Within r²SCAN+rVV10, tolovkite (IrSbS) (P213) is found to have a rigidity modulus of 99 GPa and a Young's modulus (Y) of 246 GPa.
Within DFT-r2SCAN, Zn20Ge2Si18AsN39 (#1) is found to have an energy above the convex hull of competing phases of 47 meV atom⁻¹.
Within DFT-HSE06, Ba5MgSc2Mo2O15 (#194) is found to have a calculated Eg of 2.99 eV.
zinc sulfide (ZnS) (#160) was studied in DFT-r2SCAN, where its rigidity modulus equals 36 GPa and its Young's modulus (Y) equals 93 GPa. Measurements on ZnS (F-43m) find a Young's modulus of 74 GPa (polycrystal, CVD, treated at high temperature and pressure). Measurements on ZnS (sphalerite, F-43m) find a shear modulus of 31.5 GPa (298 K, isotropic average).
Within r²SCAN+U, Ba4Co3IO12 (Im-3) is found to have a ΔEf of -1.91 eV/atom.
In11(CN2)3N9 (#157) was studied in DFT-r2SCAN, where its incompressibility equals 97 GPa.
NaHf8Cu4Si8P4Te2Se2Cl (#139) was studied in r²SCAN+rVV10, where its mean atomic volume equals 17.5 Å3/atom.
Within r²SCAN+rVV10, CuInZrSe2S (#62) is found to have a rigidity modulus of 24 GPa and a Young's modulus (Y) of 61 GPa.
Within DFT-r2SCAN, the (100) surface of ZrAs (Fm-3m) is found to have a molecular H2 adsorption energy (DFT, r2SCAN) of -0.18 eV.
Within r²SCAN+rVV10, Sn2OF2 (#12) is found to have a magnetic moment per atom of 0.00 μB per atom.
LaBeGe (#194) was studied in DFT-r2SCAN, where its magnetic moment per atom equals 0.19 μB per atom.
CsIn4As3Se2 (#15) was studied in r²SCAN+rVV10, where its rigidity modulus equals 15 GPa and its Young's modulus (Y) equals 41 GPa.
Within DFT-r2SCAN, SrPtO3 (Pnma) is found to have a mean atomic volume of 12.7 Å3/atom.
Within r²SCAN+rVV10, Mg17Sb4Te11 (352) (#44) is found to have an E_surf of 0.51 J/m^2.
Ba6V3SbO16 (R3m) was studied in DFT-r2SCAN, where its magnetic moment per atom equals 0.00 μB per atom.
Within DFT-r2SCAN, BaCaSiO4 (#143) is found to have a rigidity modulus of 43 GPa and a Young's modulus (Y) of 111 GPa.
Within DFT-r2SCAN, CaIr2Ge2 (#139) is found to have a magnetic moment per atom of 0.00 μB per atom.
TaNb3N4 (#174) was studied in DFT-r2SCAN, where its rigidity modulus equals 183 GPa and its Young's modulus (Y) equals 459 GPa.
Within r²SCAN+rVV10, Ba5Ag6C32 (P-3m1) is found to have a mean atomic volume of 14.6 Å3/atom.
TlCu12Al11Te12S12 (P1) was studied in B3LYP, where its mean atomic volume equals 24.2 Å3/atom.
Within DFT-HSE06, Cu3ZnInSnO6 (#182) is found to have a calculated min. direct gap of 1.87 eV, a calculated band gap in the presence of spin-orbit coupling of 1.81 eV, a calculated density of 6.28 g/cm³ and an energy above the convex hull of competing phases of 7 meV atom⁻¹.
Within DFT-r2SCAN, Sc6Al2N (Fm-3m) is found to have a ΔEf of -0.75 eV/atom.
Within r²SCAN+rVV10, Li2TaNbO4 (#6) is found to have an incompressibility of 148 GPa.
Bi8GeV7O32 (#1) was studied in DFT-HSE06, where its calculated band gap in the presence of spin-orbit coupling equals 1.30 eV.
A (001)-oriented surface of trivanadium tetrasulfide (V3S4) (#12) was studied in DFT-r2SCAN (remark: on the first side of (001), next to V, at a higher saddle than the lowest, with the bond at 1.82 Å), where its transition-state energy ETS for dissociative adsorption of N2 (r²SCAN) equals 0.91 eV.
Ti4SnO10 (#2) was studied in DFT-HSE06, where its magnetic moment per atom equals 0.00 μB per atom.
Zr6AlGe (#225) was studied in DFT-r2SCAN, where its incompressibility equals 106 GPa.
Within DFT-r2SCAN, Cs10AgBiCu4Nb4Te20 (C2) is found to have a calculated min. direct gap of 0.36 eV and a calculated band gap in the presence of spin-orbit coupling of 0.26 eV.
Ga2AlN3 (010) (#44) was studied in r²SCAN+rVV10, where its χ (semilocal DFT) equals 3.31 eV and its semilocal IP equals 6.27 eV.
Fe4CoGa2 (R-3m) was studied in DFT-r2SCAN, where its incompressibility equals 149 GPa.
Within RPA, on RPBE's structures, NbRh3Ga2 (001) (#123) is found to have an adsorption energy ΔE_ads of H at the random-phase approximation (RPA) level of -0.51 eV.
trirutile-type nickel tantalate (110) was studied in r²SCAN+U, where its valence band maximum below the vacuum level equals 7.43 eV.